We ran HSE06 on tetragonal TiNF (titanium nitride fluoride) (P4/nmm) and found that its calculated band gap is 1.51 eV.
We ran QSGW on rhombohedral IrKTe2 (R-3m) and found that its calculated band gap is 1.59 eV.